## ferroelectric orthorhombic ZrO2 (1 1 0), 3.6 Å film
DFT-r2SCAN results
VBM depth below vacuum: 6.08 eV

## Pb5SSe2Te2 (1 1 0) (space group I4mm), 8.8 Å film
DFT-r2SCAN results
VBM depth below vacuum: 4.76 eV

## Pd3In (0001) (space group P6_3/mmc), 20.4 Å film
DFT (LDA) results
remark: doubtful: it includes the strain energy of another functional's geometry
surface energy per unit area: 1.68 J m-2

## In4Ga2AsSb5 (space group P3m1), neutral Ga on the Sb site (site 4 of 5), 36-atom cell, from the pure elements
SOGGA results
remark: doubtful: it includes the strain energy of another functional's geometry
energy of formation: 1.17 eV

## ZrTa3Ir4Si4 (space group Pm), neutral Ir-site vacancy (site 3 of 4), 24-atom cell, from the pure elements
DFT-r2SCAN results
energy of formation: 2.98 eV

## SrPd2Bi (1 0 0) (space group Pna2_1), 11.6 Å film
MS1 results
work function Φ: 2.72 eV

## K2NaCuF6 (space group Fm-3m)
DFT-HSE06 results
remark: not the ground state
calculated band-gap energy: 3.64 eV

## InFeB2O6 (space group R-3), Hg dopant on an In site, 1 in 7
DFT-HSE06 results
remark: not the ground state; doubtful: it includes the strain energy of another functional's geometry
substitution energy: 5.64 eV

## LaAuInGa2 (1 0 0) (space group Imm2), 8.7 Å film
DFT (LDA) results
calculated band-gap energy: 0.00 eV

## RhAl2 (10-10) (space group P-62m), 18.4 Å film
DFT-PBEsol results
work function Φ: 4.65 eV

## Co4Pt3Pd (space group P4/mmm), Ga dopant on a Co site (next to 4 Co, 4 Pd and 4 Pt), 12.5% Ga
v2-sregTM results
average DOS within approximately ±0.4 eV of the Fermi level: 0.832 states/eV per atom
spin polarization near the Fermi level: -55.35 %
net magnetic moment of the simulation cell (spin only): 15.45 μB
maximum site-projected spin moment: 1.982 μB

## Ba2PdSn6 (10-10) (space group P-3m1), 5.9 Å film
DFT-r2SCAN results
work function Φ: 3.18 eV